| crystal | system | functional | remark | result |
|---|---|---|---|---|
| amorphous oxide with a metal composition of In:Ga:Zn = 2:1:3 | In atom (bonded to 5 O; to 6 O without the defect; 2.34 Å from the defect) at an O vacancy (charge 0; the missing O was bonded to 3 In and 1 Zn; nearest metals Zn at 1.9 Å, In at 1.9 Å, In at 2.1 Å, In at 2.3 Å and Ga at 3.3 Å) | LAK on r²SCAN geometries | such values missed their lab check, which had only other elements; a learned potential made the glass; the sign means little, as η is near 1 | quadrupole coupling C_Q of ¹¹⁵In -117 MHz |
| In-Ga-O in the amorphous phase (In:Ga at. ratio 2:1) | In atom (bonded to 5 O; to 6 O without the defect; 2.43 Å from the defect) at an O vacancy holding one H (charge -1; as H on metal; the missing O was bonded to 4 In; nearest metals In at 2.0 Å, In at 2.2 Å, In at 2.4 Å, In at 2.6 Å and Ga at 3.4 Å) | HSE06 on r²SCAN geometries | such values missed their lab check, which had only other elements; a learned potential made the glass; it may ionize in a larger cell; metals trap two of the electrons, and in HSE06 such forms are almost never as stable as charge +1; includes a lasting rearrangement of the glass | quadrupole coupling C_Q of ¹¹⁵In 117 MHz |
| amorphous oxide with a metal composition of In:Ga:Zn = 3:1:1 | In atom (bonded to 6 O; 3.25 Å from the defect) at an O vacancy with one H 2.8 Å away (charge -1; as H on metal; the missing O was bonded to 3 In; the metals nearest to the vacant site are In at 1.6 Å, In at 1.8 Å, In at 2.3 Å, In at 3.2 Å and Ga at 3.6 Å) | LAK on r²SCAN geometries | such values missed their lab check, which had only other elements; a learned potential made the glass; it may ionize in a larger cell; metals trap two of the electrons, and in HSE06 such forms are almost never as stable as charge +1 | quadrupole coupling C_Q of ¹¹⁵In 183 MHz |
| amorphous oxide with a metal composition of In:Ga:Zn = 2:1:1 | In atom (bonded to 6 O; 3.64 Å from the defect) at an O vacancy holding one H (charge -1; as H on metal; the missing O was bonded to 1 Ga and 2 Zn; nearest metals Zn at 1.6 Å, Ga at 1.6 Å, Zn at 2.6 Å, Zn at 2.7 Å and Zn at 3.4 Å) | LAK on r²SCAN geometries | such values missed their lab check, which had only other elements; a learned potential made the glass; it may ionize in a larger cell; metals trap two of the electrons, and in HSE06 such forms are almost never as stable as charge +1 | quadrupole coupling C_Q of ¹¹⁵In -115 MHz |
| amorphous In-Ga-Zn oxide (In:Ga:Zn = 1:3:6) | In atom (bonded to 5 O; 2.87 Å from the defect) at an O vacancy holding two H (charge 0; as two H on metals; the missing O was bonded to 3 In and 1 Zn; nearest metals Zn at 2.3 Å, In at 2.3 Å, In at 2.4 Å, In at 2.5 Å and In at 3.0 Å) | LAK on r²SCAN geometries | such values missed their lab check, which had only other elements; a learned potential made the glass | quadrupole coupling C_Q of ¹¹⁵In 140 MHz |
| amorphous InGaZnO4 of low density (4.75 g/cm³) | In atom (bonded to 5 O and 1 H; to 6 O without the defect; 1.93 Å from the defect) at an O vacancy holding two H (charge 0; as two H on metals; the missing O was bonded to 1 In and 3 Zn; nearest metals Zn at 1.8 Å, In at 1.9 Å, Zn at 2.0 Å, Zn at 3.2 Å and Zn at 3.2 Å) | HSE06 on r²SCAN geometries | such values missed their lab check, which had only other elements; a learned potential made the glass; includes a lasting rearrangement of the glass | quadrupole coupling C_Q of ¹¹⁵In -123 MHz |
| amorphous oxide with a metal composition of In:Ga:Zn = 4:1:1 | In atom (bonded to 6 O at 2.07 to 2.41 Å), defect-free, quenched sample 6 | LAK on r²SCAN geometries | such values missed their lab check, which had only other elements; a learned potential made the glass; the sign means little, as η is near 1 | quadrupole coupling C_Q of ¹¹⁵In -254 MHz |
| amorphous oxide with a metal composition of In:Ga:Zn = 2:3:1 | In atom (bonded to 6 O at 2.11 to 2.43 Å), defect-free, quenched sample 8 | LAK on r²SCAN geometries | such values missed their lab check, which had only other elements; a learned potential made the glass | quadrupole coupling C_Q of ¹¹⁵In -187 MHz |
| In$_2$O$_3$ in the amorphous phase | In atom (bonded to 6 O; 2.03 Å from the defect) at an O vacancy (charge +2; the missing O was bonded to 3 In; nearest metals In at 2.0 Å, In at 2.1 Å, In at 2.2 Å, In at 3.4 Å and In at 3.6 Å) | HSE06 on r²SCAN geometries | such values missed their lab check, which had only other elements; a learned potential made the glass | quadrupole coupling C_Q of ¹¹⁵In 151 MHz |
| In-Ga-O in the amorphous phase (In:Ga at. ratio 1:1) | In atom (bonded to 6 O; to 5 O without the defect; 2.67 Å from the defect) at interstitial H (charge +1; as a hydroxyl; nearest metals Ga at 2.5 Å, In at 2.7 Å, In at 2.7 Å, Ga at 2.8 Å and In at 3.1 Å) | LAK on r²SCAN geometries | such values missed their lab check, which had only other elements; a learned potential made the glass | quadrupole coupling C_Q of ¹¹⁵In 299 MHz |
| In-Ga-O in the amorphous phase (In:Ga at. ratio 1:2) | In atom (bonded to 6 O; 3.63 Å from the defect) at an O vacancy (charge +2; the missing O was bonded to 2 In and 2 Ga; nearest metals Ga at 2.3 Å, In at 2.4 Å, Ga at 2.4 Å, In at 2.4 Å and Ga at 3.3 Å) | LAK on r²SCAN geometries | such values missed their lab check, which had only other elements; a learned potential made the glass | quadrupole coupling C_Q of ¹¹⁵In -322 MHz |
| In-Zn-O in the amorphous phase (In:Zn at. ratio 2:1) | In atom (bonded to 6 O; 3.64 Å from the defect) at interstitial H (charge +1; as a hydroxyl; nearest metals Zn at 2.4 Å, In at 2.5 Å, Zn at 2.5 Å, In at 2.9 Å and Zn at 3.1 Å) | r²SCAN | such values missed their lab check, which had only other elements; a learned potential made the glass | quadrupole coupling C_Q of ¹¹⁵In 99 MHz; field-gradient asymmetry η 0.84 |
| amorphous In-Zn oxide (In:Zn = 5:1) | In atom (bonded to 6 O at 2.08 to 2.23 Å), defect-free, quenched sample 3 | LAK on r²SCAN geometries | such values missed their lab check, which had only other elements; a learned potential made the glass | quadrupole coupling C_Q of ¹¹⁵In 140 MHz |
| amorphous In-Ga oxide (In:Ga = 3:1) | In atom (bonded to 5 O and 1 H; to 5 O without the defect; 2.26 Å from the defect) at an O vacancy holding one H (charge +1; as H on metal; the missing O was bonded to 4 In; nearest metals In at 2.2 Å, In at 2.3 Å, In at 2.3 Å, In at 2.4 Å and In at 3.6 Å) | HSE06 on r²SCAN geometries | such values missed their lab check, which had only other elements; a learned potential made the glass | quadrupole coupling C_Q of ¹¹⁵In -343 MHz |
| amorphous oxide with a metal composition of In:Ga:Zn = 3:2:1 | In atom (bonded to 6 O; 3.17 Å from the defect) at an O vacancy (charge 0; the missing O was bonded to 2 In, 1 Ga and 1 Zn; nearest metals Zn at 1.5 Å, Ga at 1.7 Å, In at 2.2 Å, In at 2.7 Å and In at 3.2 Å) | HSE06 on r²SCAN geometries | such values missed their lab check, which had only other elements; a learned potential made the glass; the sign means little, as η is near 1 | quadrupole coupling C_Q of ¹¹⁵In 292 MHz |
| amorphous oxide with a metal composition of In:Ga:Zn = 3:1:2 | In atom (bonded to 6 O; 2.79 Å from the defect) at an O vacancy with one H 3.3 Å away (charge -1; as H on metal; the missing O was bonded to 3 In and 1 Zn; the metals nearest to the vacant site are In at 1.7 Å, In at 2.1 Å, In at 2.5 Å, In at 2.7 Å and Zn at 3.7 Å) | HSE06 on r²SCAN geometries | such values missed their lab check, which had only other elements; a learned potential made the glass; it may ionize in a larger cell; metals trap two of the electrons, and in HSE06 such forms are almost never as stable as charge +1 | quadrupole coupling C_Q of ¹¹⁵In -183 MHz |